Simulation summary

Crystal & Space group & System & Theory & Remark & Result \\
\hline
layered hexagonal MgMoN₂ & - & +4.5% biaxial strain in (101̄0), no Poisson relaxation & vdW-DF3-opt1 & - & energy relative to the unstrained cell 67.30 meV/atom; mean in-plane stress, positive in tension 22.64 GPa \\
α-Sn & Fd-3m & -3% uniaxial strain along [110], other dimensions held & PET-MAD-S 1.6 (machine-learned potential) & - & energy relative to the unstrained cell 7.304 meV/atom; uniaxial stress, positive in tension -2.146 GPa \\
SnS & P3m1 & ε_biax = +0.75% in the (0001) plane & LDA & doubtful: it relaxed to a cell whose proportions differ from the given one's by over 8% & energy relative to the unstrained cell 0.651 meV/atom; mean in-plane stress, positive in tension 0.548 GPa \\
CsRb₂KH₄ & P4/mmm & ε_biax = -4.5% in the (001) plane & revTPSS & - & energy relative to the unstrained cell 12.70 meV/atom; mean in-plane stress, positive in tension -1.720 GPa \\
trigonal AgC₂N₃ & P3₁21 & [0001]–[112̄0] shear strain: +4.5% & TM & - & energy relative to the unstrained cell 0.322 meV/atom; shear stress 0.175 GPa \\
IrAsTe & Pmn2₁ & ε_biax = +2% in the (100) plane & HSE06 & - & energy relative to the unstrained cell 14.76 meV/atom; mean in-plane stress, positive in tension 5.611 GPa \\
β-SiC & - & ε_biax = +1.5% in the (111) plane & GFN1-xTB (tight binding) & - & energy relative to the unstrained cell 7.590 meV/atom; mean in-plane stress, positive in tension 7.018 GPa \\
Pd & Fm3̄m & +1.5% biaxial strain in (111), no Poisson relaxation & PET-MAD-S 1.6 (machine-learned potential) & - & energy relative to the unstrained cell 7.542 meV/atom; mean in-plane stress, positive in tension 5.160 GPa \\
rocksalt LaO & Fm3̄m & ε_biax = +3% in the (001) plane & CHGNet 0.3.0 (machine-learned potential) & - & energy relative to the unstrained cell 12.23 meV/atom; mean in-plane stress, positive in tension 3.481 GPa \\
TiGeO₄ & I4̄m2 & ε_biax = -3% in the (001) plane & SCAN+rVV10 & - & energy relative to the unstrained cell 23.25 meV/atom; mean in-plane stress, positive in tension -10.30 GPa \\
Zn₂GeTe₄ & I4̄2m & uniaxial strain ∥ [100]: +1.5% & MACE-MPA-0+D3(BJ) (machine-learned potential) & - & energy relative to the unstrained cell 0.378 meV/atom; uniaxial stress, positive in tension 0.274 GPa \\
Ruddlesden-Popper Ba2ZrO4 & I4/mmm & +2.25% shear strain between [110] and [001] & WC & - & energy relative to the unstrained cell 1.262 meV/atom; shear stress 1.077 GPa \\
B₂NP & R3m & ε_biax = +0.75% in the (0001) plane & PBEsol & - & energy relative to the unstrained cell 1.518 meV/atom; mean in-plane stress, positive in tension 3.786 GPa \\
zincblende ZnS & F4̄3m & uniaxial strain ∥ [001]: -1% & Stillinger-Weber (force field) & - & energy relative to the unstrained cell 0.329 meV/atom; uniaxial stress, positive in tension -0.533 GPa \\
orthorhombic V₂O₅ & Pmmn & [010]–[100] shear strain: +0.75% & r2SCAN & - & energy relative to the unstrained cell 0.102 meV/atom; shear stress 0.349 GPa \\
GaAl3SbAs3 & R3m & -3.6% uniaxial strain along [1-100] & SCAN+rVV10 & - & energy relative to the unstrained cell 10.76 meV/atom; uniaxial stress, positive in tension -4.046 GPa \\